DFT results

| Formula | Theory | r(Nb-O), leaving ligand, reactant geometry [Å] | sum of Wiberg-Mayer bond orders to the leaving ligand | Relaxed force constant of the dissociating bond [N/m] | q_Bader(leaving ligand) in the reactant [e] | Electronic dissociation energy to unrelaxed fragments [kJ mol⁻¹] |
|---|---|---|---|---|---|---|
| gas-phase reaction NbCl4(OiPr) → NbCl4 + OiPr | PBE0-D3(BJ) | 1.828 | 1.18 | 449 | -0.40 | 411 |